{"formula": "amorphous Al2O3 with 7.2 OH per nm²", "case": "trimethylaluminium adsorbed on a full inhibitor layer of (dimethylamino)trimethylsilane (bound by SiMe3(NMe2) + H* → SiC3H9* + C2H7N; 2.7 per nm²), less one molecule per cell,, 1.11 nm² cell", "xc": "HSE06-D3(BJ)//r2SCAN+rVV10", "remark": "not checked against measurements; one patch of a glass that a learned potential made; the slab has a lower form", "molecular E_ads, negative for exothermic adsorption [eV]": -1.83}
{"formula": "amorphous SiO2 surface with an OH density of 4.1 nm⁻²", "case": "tetraisopropoxohafnium adsorbed on a full inhibitor layer of acetic acid (bound by AcOH + OH* → C2H3O2* + H2O; 3.4 per nm²), less one molecule per cell,, surface cell area 1.45 nm²", "xc": "optB88-vdW//r2SCAN+rVV10", "remark": "not checked against measurements; one patch of a glass that a learned potential made; the slab has a lower form", "molecular E_ads, negative for exothermic adsorption [eV]": -1.98}
{"formula": "amorphous HfO2 surface with an OH density of 6.7 nm⁻²", "case": "H2O adsorbed on a full inhibitor layer of (dimethylamino)trimethylsilane (bound by SiMe3(NMe2) + H* → SiC3H9* + C2H7N; 2.5 per nm²), surface cell area 1.19 nm²", "xc": "ωB97M-V//r2SCAN+rVV10", "remark": "r2SCAN+rVV10 missed its lab check on layers' densities and losses; one patch of a glass that a learned potential made", "molecular E_ads, negative for exothermic adsorption [eV]": -1.02}
{"formula": "bare TiN(100)", "case": "pentakis(dimethylamido)tantalum adsorbed, 1.16 nm² cell", "xc": "RPBE//r2SCAN+rVV10", "remark": "not checked against measurements; crowded by its periodic images", "molecular E_ads, negative for exothermic adsorption [eV]": 2.33}
{"formula": "amorphous Si3N4, surface groups: 4.3 NH2/nm² + 4.3 NH/nm²", "case": "MoO2Cl2 adsorbed on a full inhibitor layer of butylamine (bound by BuNH2 → C4H11N*; 1.7 per nm²), surface cell area 1.16 nm²", "xc": "r2SCAN+rVV10", "remark": "not checked against measurements; one patch of a glass that a learned potential made; the slab has a lower form", "molecular E_ads, negative for exothermic adsorption [eV]": -1.83}
{"formula": "clean Ru(0001) surface", "case": "(1-ethyl-1,4-cyclohexadiene)(ethylbenzene)ruthenium adsorbed on a full inhibitor layer of (dimethylamino)trimethylsilane (bound by SiMe3(NMe2) → SiC5H14N* + ½ H2; 1.9 per nm²), less one molecule per cell,, surface cell area 1.57 nm²", "xc": "rev-vdW-DF2//r2SCAN+rVV10", "remark": "not checked against measurements", "molecular E_ads, negative for exothermic adsorption [eV]": -1.19}
{"formula": "bare Cu(111)", "case": "methoxytrimethylsilane adsorbed, 0.88 nm² cell", "xc": "optB88-vdW//r2SCAN+rVV10", "remark": "not checked against measurements", "molecular E_ads, negative for exothermic adsorption [eV]": -0.60}
{"formula": "clean W(110) surface", "case": "tetrakis(dimethylamido)hafnium adsorbed on a full inhibitor layer of butylphosphonic acid (bound by BuPO3H2 → PC4H10O3* + ½ H2; 5.4 per nm²), less one molecule per cell,, surface cell area 1.48 nm²", "xc": "r2SCAN+rVV10", "remark": "not checked against measurements; the reference layer relaxed to a lower form", "molecular E_ads, negative for exothermic adsorption [eV]": -0.73}
{"formula": "clean Mo(110) surface", "case": "bis(ethylcyclopentadienyl)ruthenium adsorbed on a full inhibitor layer of butylphosphonic acid (bound by BuPO3H2 → PC4H10O3* + ½ H2; 5.9 per nm²), surface cell area 1.54 nm²", "xc": "rev-vdW-DF2//r2SCAN+rVV10", "remark": "not checked against measurements", "molecular E_ads, negative for exothermic adsorption [eV]": -0.45}